MACE-MPA-0+D3(BJ) (machine-learned potential) predicts that Pb2HfTiO6 [P4mm] has an elastic stiffness coefficient c<sub>11</sub> of 252.7 GPa, an elastic stiffness coefficient c<sub>12</sub> of 83.63 GPa, an elastic stiffness coefficient c<sub>13</sub> of 86.05 GPa, an elastic stiffness coefficient c<sub>33</sub> of 144.4 GPa and an elastic stiffness coefficient c<sub>44</sub> of -50.46 GPa. PET-OMat-S (machine-learned potential) gives cubic GaIrCu<sub>2</sub> [#225] an elastic stiffness coefficient c<sub>11</sub> of 146.3 GPa, an elastic stiffness coefficient c<sub>12</sub> of 188.3 GPa and an elastic stiffness coefficient c<sub>44</sub> of 76.06 GPa. PET-OMat-S (machine-learned potential) gives trigonal ScBN<sub>2</sub> [#156] (under 5 GPa pressure) an elastic stiffness coefficient c<sub>11</sub> of -539.9 GPa, an elastic stiffness coefficient c<sub>12</sub> of 860.9 GPa, an elastic stiffness coefficient c<sub>13</sub> of 164.1 GPa, an elastic stiffness coefficient c<sub>33</sub> of 400.1 GPa and an elastic stiffness coefficient c<sub>44</sub> of -282.4 GPa. DFT-PBE predicts that tetragonal HfGeO<sub>4</sub> [#115] (remark: doubtful: the cell is unstable against strain in DFT) has an elastic stiffness coefficient c<sub>11</sub> of 238.8 GPa, an elastic stiffness coefficient c<sub>12</sub> of 259.6 GPa, an elastic stiffness coefficient c<sub>13</sub> of 72.84 GPa, an elastic stiffness coefficient c<sub>33</sub> of 179.1 GPa and an elastic stiffness coefficient c<sub>44</sub> of -659.9 GPa. SevenNet-l3i5 (machine-learned potential) gives rhombohedral SnCuO<sub>3</sub> [#155] an elastic stiffness coefficient c<sub>11</sub> of 206.7 GPa, an elastic stiffness coefficient c<sub>12</sub> of 163.4 GPa, an elastic stiffness coefficient c<sub>13</sub> of 112.9 GPa, an elastic stiffness coefficient c<sub>33</sub> of 212.2 GPa and an elastic stiffness coefficient c<sub>44</sub> of -5.97 GPa. PET-OMat-S (machine-learned potential) gives hexagonal SnCu<sub>2</sub>Au [#187] an elastic stiffness coefficient c<sub>11</sub> of 99.11 GPa, an elastic stiffness coefficient c<sub>12</sub> of 100.6 GPa, an elastic stiffness coefficient c<sub>13</sub> of 75.25 GPa, an elastic stiffness coefficient c<sub>33</sub> of 134.6 GPa and an elastic stiffness coefficient c<sub>44</sub> of 27.40 GPa. SevenNet-0 (machine-learned potential) predicts that rhombohedral Sn<sub>2</sub>CdCaLi<sub>4</sub> [#166] has an elastic stiffness coefficient c<sub>11</sub> of 49.45 GPa, an elastic stiffness coefficient c<sub>12</sub> of 16.44 GPa, an elastic stiffness coefficient c<sub>13</sub> of 17.12 GPa, an elastic stiffness coefficient c<sub>33</sub> of 52.57 GPa and an elastic stiffness coefficient c<sub>44</sub> of -6.11 GPa. In experiments on V (Im-3m), the C11 is 231.32 GPa (cubic, single crystal, 100 K), the C12 is 120.17 GPa (bcc, single crystal, 300 K), the Poisson's ratio is 0.365 (isotropic mean value) and the longitudinal speed of sound is 6000 m/s (bcc). DFT-PBEsol predicts that bcc V (remark: doubtful) has an elastic stiffness coefficient c<sub>11</sub> of 295.5 GPa, an elastic stiffness coefficient c<sub>12</sub> of 150.6 GPa, a ν<sub>H</sub> of 0.411 and a longitudinal wave speed c<sub>L</sub> in a polycrystal of 6.171 km s⁻¹. PET-OMat-S (machine-learned potential) predicts that rhombohedral VTiSi [#160] has an elastic stiffness coefficient c<sub>11</sub> of 128.8 GPa, an elastic stiffness coefficient c<sub>12</sub> of 140.1 GPa, an elastic stiffness coefficient c<sub>13</sub> of 103.9 GPa, an elastic stiffness coefficient c<sub>33</sub> of 187.9 GPa and an elastic stiffness coefficient c<sub>44</sub> of 9.56 GPa. MACE-MPA-0+D3(BJ) (machine-learned potential) gives trigonal LuLaO<sub>3</sub> [#156] an elastic stiffness coefficient c<sub>11</sub> of 190.4 GPa, an elastic stiffness coefficient c<sub>12</sub> of 158.8 GPa, an elastic stiffness coefficient c<sub>13</sub> of 91.82 GPa, an elastic stiffness coefficient c<sub>33</sub> of 173.7 GPa and an elastic stiffness coefficient c<sub>44</sub> of 65.33 GPa. MACE-MPA-0 (machine-learned potential) gives AuIn [Pm-3m] an elastic stiffness coefficient c<sub>11</sub> of 70.49 GPa, an elastic stiffness coefficient c<sub>12</sub> of 63.05 GPa and an elastic stiffness coefficient c<sub>44</sub> of -3.02 GPa. PET-MAD-S 1.6 (machine-learned potential) predicts that tetragonal Li<sub>6</sub>SiWS<sub>8</sub> [#111] has an elastic stiffness coefficient c<sub>11</sub> of 27.31 GPa, an elastic stiffness coefficient c<sub>12</sub> of 2.03 GPa, an elastic stiffness coefficient c<sub>13</sub> of 2.60 GPa, an elastic stiffness coefficient c<sub>33</sub> of 27.28 GPa and an elastic stiffness coefficient c<sub>44</sub> of 2.74 GPa. MACE-MPA-0 (machine-learned potential) gives ordered InGa0.5Al0.5Se3 [R3] an elastic stiffness coefficient c<sub>11</sub> of 72.89 GPa, an elastic stiffness coefficient c<sub>12</sub> of 67.69 GPa, an elastic stiffness coefficient c<sub>13</sub> of 26.54 GPa, an elastic stiffness coefficient c<sub>33</sub> of 63.73 GPa and an elastic stiffness coefficient c<sub>44</sub> of -6.68 GPa. DFT (LDA) gives TlLiOS [P4/nmm] (remark: doubtful: the cell is unstable against strain in DFT) an elastic stiffness coefficient c<sub>11</sub> of 124.9 GPa, an elastic stiffness coefficient c<sub>12</sub> of 52.86 GPa, an elastic stiffness coefficient c<sub>13</sub> of 41.08 GPa, an elastic stiffness coefficient c<sub>33</sub> of 80.41 GPa and an elastic stiffness coefficient c<sub>44</sub> of -127.5 GPa. SevenNet-0 (machine-learned potential) gives cubic Mo<sub>2</sub>WRu [#225] (using the NbWMo<sub>2</sub> cell parameters) an elastic stiffness coefficient c<sub>11</sub> of 222.1 GPa, an elastic stiffness coefficient c<sub>12</sub> of 195.4 GPa and an elastic stiffness coefficient c<sub>44</sub> of -322.1 GPa. MACE-MPA-0 (machine-learned potential) predicts that cubic Mn<sub>2</sub>PtRu [#216] (remark: not the ground state) has an elastic stiffness coefficient c<sub>11</sub> of 97.37 GPa, an elastic stiffness coefficient c<sub>12</sub> of 179.2 GPa and an elastic stiffness coefficient c<sub>44</sub> of 55.41 GPa. PET-OMAD-S (machine-learned potential) predicts that cubic SnInAgMg [#216] has an elastic stiffness coefficient c<sub>11</sub> of 44.40 GPa, an elastic stiffness coefficient c<sub>12</sub> of 62.09 GPa and an elastic stiffness coefficient c<sub>44</sub> of 7.50 GPa. PET-OMat-S (machine-learned potential) gives tetragonal Zn<sub>2</sub>SnPSb [#99] an elastic stiffness coefficient c<sub>11</sub> of 46.99 GPa, an elastic stiffness coefficient c<sub>12</sub> of 29.95 GPa, an elastic stiffness coefficient c<sub>13</sub> of 33.58 GPa, an elastic stiffness coefficient c<sub>33</sub> of 57.67 GPa and an elastic stiffness coefficient c<sub>44</sub> of -13.42 GPa. MACE-MPA-0 (machine-learned potential) predicts that rhombohedral AlCuC<sub>2</sub>O<sub>6</sub> [#148] has an elastic stiffness coefficient c<sub>11</sub> of 230.8 GPa, an elastic stiffness coefficient c<sub>12</sub> of 76.60 GPa, an elastic stiffness coefficient c<sub>13</sub> of 51.40 GPa, an elastic stiffness coefficient c<sub>33</sub> of 109.2 GPa and an elastic stiffness coefficient c<sub>44</sub> of 1.19 GPa. DFT (LDA) predicts that trigonal NbTaC [#164] (remark: doubtful) has an elastic stiffness coefficient c<sub>11</sub> of 447.7 GPa, an elastic stiffness coefficient c<sub>12</sub> of 199.0 GPa, an elastic stiffness coefficient c<sub>13</sub> of 153.6 GPa, an elastic stiffness coefficient c<sub>33</sub> of 448.2 GPa and an elastic stiffness coefficient c<sub>44</sub> of 2.91 GPa. SevenNet-l3i5 (machine-learned potential) predicts that Mn2CoFe [P4/mmm] (remark: doubtful: it relaxed to a cell whose proportions differ from the given one's by over 8%) has an elastic stiffness coefficient c<sub>11</sub> of 175.4 GPa, an elastic stiffness coefficient c<sub>12</sub> of 244.4 GPa, an elastic stiffness coefficient c<sub>13</sub> of 214.9 GPa, an elastic stiffness coefficient c<sub>33</sub> of 364.3 GPa and an elastic stiffness coefficient c<sub>44</sub> of 159.4 GPa. DFT (LDA) gives cubic PtCo [#221] (remark: doubtful: the cell is unstable against strain in DFT) an elastic stiffness coefficient c<sub>11</sub> of 133.2 GPa, an elastic stiffness coefficient c<sub>12</sub> of 304.1 GPa and an elastic stiffness coefficient c<sub>44</sub> of 143.8 GPa. PET-OMat-S (machine-learned potential) gives hexagonal SnGaHf<sub>6</sub> [#187] an elastic stiffness coefficient c<sub>11</sub> of 69.95 GPa, an elastic stiffness coefficient c<sub>12</sub> of 169.5 GPa, an elastic stiffness coefficient c<sub>13</sub> of 79.07 GPa, an elastic stiffness coefficient c<sub>33</sub> of 168.7 GPa and an elastic stiffness coefficient c<sub>44</sub> of 52.27 GPa. MACE-MPA-0 (machine-learned potential) gives hexagonal Pt<sub>4</sub>SiGe [#187] an elastic stiffness coefficient c<sub>11</sub> of 189.9 GPa, an elastic stiffness coefficient c<sub>12</sub> of 316.6 GPa, an elastic stiffness coefficient c<sub>13</sub> of 169.8 GPa, an elastic stiffness coefficient c<sub>33</sub> of 149.0 GPa and an elastic stiffness coefficient c<sub>44</sub> of 29.24 GPa.